First-principles data

At the PBEsol level, intermetallic MoIrNi (P2<sub>1</sub>/m) shows a lowest optical phonon frequency at Γ (imaginary shown as negative) of 122.6 cm^-1.
At the LDA level, CrRh2Ni9 (P4/mmm) (remark: doubtful) shows a lowest optical phonon frequency at Γ (imaginary shown as negative) of 111.6 cm^-1.
At the PBEsol level, K3TeO3F3 (R3) shows a lowest optical phonon frequency at Γ (imaginary shown as negative) of 69.21 cm^-1, a mean clamped-ion dielectric constant of 2.456, a static refractive index n(0) averaged over directions of 1.567 and a birefringence n<sub>∥</sub> − n<sub>⊥</sub> relative to the optic axis of -0.018.
According to SevenNet-0 (machine-learned potential), Mg2HfBiO6 (R3, No. 146) has a lowest optical phonon frequency at Γ (imaginary shown as negative) of 120.0 cm^-1.
According to PBEsol, SnK<sub>2</sub>Cl<sub>4</sub>I<sub>2</sub> (I4/mmm) has a lowest optical phonon frequency at Γ (imaginary shown as negative) of -51.37 cm^-1, a strong-absorption onset (α = 10 μm⁻¹) of 4.909 eV, a reflectance at 589 nm of 13.37 %, an index of refraction n for 589 nm light of 2.136, an optical constant k at λ = 589 nm of 0.168 and an index of refraction n for 193 nm light of 1.958.
At the r2SCAN level, K<sub>5</sub>AgAs<sub>2</sub> (potassium silver arsenide) (R-3m) shows a lowest optical phonon frequency at Γ (imaginary shown as negative) of 49.47 cm^-1.
According to SevenNet-l3i5 (machine-learned potential), Au3AsSe3 (R3c) has a lowest optical phonon frequency at Γ (imaginary shown as negative) of 27.51 cm^-1.
At the PET-OMAD-S+D3(BJ) (machine-learned potential) level, Sr2GaP2O8F2 (P21/c) (-0.75% biaxial strain in the (001) plane) shows a lowest optical phonon frequency at Γ (imaginary shown as negative) of 60.51 cm^-1.
According to PBEsol, CsGeSb (P6<sub>3</sub>mc) has a lowest optical phonon frequency at Γ (imaginary shown as negative) of 36.60 cm^-1.
According to MACE-MPA-0 (machine-learned potential), CoAl<sub>2</sub>Si<sub>2</sub> (cobalt aluminum silicide) (C2/m) has a lowest optical phonon frequency at Γ (imaginary shown as negative) of 112.3 cm^-1.
According to rigid-ion Morse (force field), BaMgO2 (P4/nmm) has a lowest optical phonon frequency at Γ (imaginary shown as negative) of 63.02 cm^-1.
According to HSE06, UCoGa5 (P4/mmm) (+3% uniaxial strain along [001]) has a lowest optical phonon frequency at Γ (imaginary shown as negative) of 108.4 cm^-1.
According to MACE-MPA-0 (machine-learned potential), ordered Sn<sub>1.5</sub>Si<sub>1.5</sub>C<sub>4</sub> (R3m) has a lowest optical phonon frequency at Γ (imaginary shown as negative) of 52.99 cm^-1.
At the PBEsol level, Mg<sub>6</sub>TiO<sub>8</sub> (magnesium titanium oxide) (Fm-3m) shows a lowest optical phonon frequency at Γ (imaginary shown as negative) of 189.9 cm^-1.
According to PBEsol, Li<sub>2</sub>ZnTi<sub>3</sub>O<sub>8</sub> (lithium zinc titanium oxide) (P2<sub>1</sub>3) has a lowest optical phonon frequency at Γ (imaginary shown as negative) of 94.03 cm^-1, a mean clamped-ion dielectric constant of 4.993, a static refractive index n(0) averaged over directions of 2.234 and a birefringence n<sub>∥</sub> − n<sub>⊥</sub> relative to the optic axis of 0.000.
According to PET-OMat-S (machine-learned potential), Mg3CdGeO6 (R3m) has a lowest optical phonon frequency at Γ (imaginary shown as negative) of 37.35 cm^-1.
According to PBEsol, KTaN<sub>2</sub> (potassium tantalum nitride) (Fd-3m) has a lowest optical phonon frequency at Γ (imaginary shown as negative) of -176.3 cm^-1, a mean clamped-ion dielectric constant of 5.873, a static refractive index n(0) averaged over directions of 2.423 and a birefringence n<sub>∥</sub> − n<sub>⊥</sub> relative to the optic axis of 0.000.
At the PBEsol level, intermetallic Au<sub>4</sub>Ga<sub>3</sub>Bi<sub>3</sub> (P3m1) shows a lowest optical phonon frequency at Γ (imaginary shown as negative) of 18.45 cm^-1.
According to r2SCAN, ordered Mg<sub>0.25</sub>Hg<sub>0.75</sub>Se<sub>0.25</sub>Te<sub>0.75</sub> (R3m) has a lowest optical phonon frequency at Γ (imaginary shown as negative) of 18.06 cm^-1.
According to PET-OMat-S (machine-learned potential), ordered InAs<sub>0.25</sub>Sb<sub>0.75</sub> (I222) has a lowest optical phonon frequency at Γ (imaginary shown as negative) of 19.27 cm^-1.
According to PET-OMat-S (machine-learned potential), intermetallic Pd<sub>3</sub>Co<sub>2</sub> (Cmmm) has a lowest optical phonon frequency at Γ (imaginary shown as negative) of 87.52 cm^-1.
According to SevenNet-l3i5 (machine-learned potential), intermetallic FeCo<sub>3</sub>Cd<sub>4</sub> (P4/mmm) (remark: doubtful: it relaxed to a cell whose proportions differ from the given one's by over 8%) has a lowest optical phonon frequency at Γ (imaginary shown as negative) of 58.81 cm^-1.
At the PET-MAD-S 1.6+D3(BJ) (machine-learned potential) level, AgCaTeCl (R-3m) shows a lowest optical phonon frequency at Γ (imaginary shown as negative) of 38.79 cm^-1.
According to PBEsol, LaAg<sub>3</sub>O<sub>4</sub> (lanthanum silver oxide) (Pm-3n) has a lowest optical phonon frequency at Γ (imaginary shown as negative) of 73.64 cm^-1.
At the r2SCAN level, intermetallic Na<sub>3</sub>Zn (Fm-3m) shows a lowest optical phonon frequency at Γ (imaginary shown as negative) of 74.01 cm^-1.
At the MACE-MPA-0 (machine-learned potential) level, intermetallic PdCo<sub>3</sub> (P-6m2) shows a lowest optical phonon frequency at Γ (imaginary shown as negative) of 93.28 cm^-1.
According to HSE06, intermetallic YLuBi<sub>2</sub> (P4/mmm) (on the lattice of YUBi2) has a lowest optical phonon frequency at Γ (imaginary shown as negative) of 42.62 cm^-1.
According to SevenNet-0 (machine-learned potential), intermetallic Ir<sub>4</sub>CoAl<sub>5</sub> (P4/mmm) has a lowest optical phonon frequency at Γ (imaginary shown as negative) of 42.89 cm^-1.
At the r2SCAN level, intermetallic MnFe<sub>4</sub>Al<sub>3</sub> (P4/mmm) (remark: doubtful: it relaxed to a cell whose proportions differ from the given one's by over 8%) shows a lowest optical phonon frequency at Γ (imaginary shown as negative) of 93.40 cm^-1.
According to PBEsol, ordered Ba<sub>0.5</sub>Sr<sub>0.5</sub>Ca<sub>2</sub>PBi (I4mm) has a lowest optical phonon frequency at Γ (imaginary shown as negative) of 15.39 cm^-1.
According to PBEsol, TiMnCoPt (Pmmm) has a lowest optical phonon frequency at Γ (imaginary shown as negative) of 131.5 cm^-1.
According to MACE-MPA-0 (machine-learned potential), Nb4TaC4 (I4/m) has a lowest optical phonon frequency at Γ (imaginary shown as negative) of 93.72 cm^-1.